First-principles data

| Compound | Case | Functional | Remark | Result |
|---|---|---|---|---|
| near-interfacial V_O defect with one N atom added, a-HfO2 on a-Al2O3 | 0.1 Å into the a-Al2O3 from interface 1 | DFT-HSE06 | one site in one model; the defect moves or rebonds away from this site; includes a wider rearrangement of the stack; an unsure charge correction; its depth differs with its charge; this method missed its lab check | defect level (+4/+2) above EV of a-HfO2 1.47 eV |
| Nb substituting for Hf near the a-HfO2/a-SiO2 interface | 7-coordinated site (all O) in amorphous HfO2, 0.2 Å away from interface 2 | TASK | one site in one model; the glass itself may hold the carrier; includes a wider rearrangement of the stack; not converged with the cell's size; the same calculation in HSE06 missed its lab check | defect level (-3/-4) above EV of a-HfO2 5.10 eV |
| N substituting for O near the a-HfO2/a-InGa3Zn2O8 interface | at a depth of 2.3 Å in amorphous InGa3Zn2O8 from interface 1, with 2 Ga and 1 In nearest neighbors | DFT-HSE06 | one site in one model; the glass itself may hold the carrier; includes a wider rearrangement of the stack; not converged with the cell's size; this method missed its lab check | defect level (0/-1) above EV of a-HfO2 2.04 eV; EC − Et (0/-1, a-HfO2) 3.52 eV |
| H interstitial near the amorphous HfO2/monolayer WSe2 interface | distance to interface 2 = 5.6 Å, in a-HfO2, CN(O) = 1 at q = +1, CN(Hf) = 3 at q = -1 | HSE06+D3(BJ) | one site in one model; one charge is only metastable; this method missed its lab check | defect level (0/-1) above EV of a-HfO2 2.06 eV; EC − Et (0/-1, a-HfO2) 3.50 eV |
| V_N near the HfO2/GaN(0001) interface | 4.1 Å into the GaN from interface 1 (Ga-face (0001) GaN against HfO2), site bonded to 4 Ga | DFT-HSE06 | one site in one model; this method missed its lab check | defect level (+1/-1) above EV of a-HfO2 4.13 eV; EC − Et (+1/-1, a-HfO2) 1.43 eV |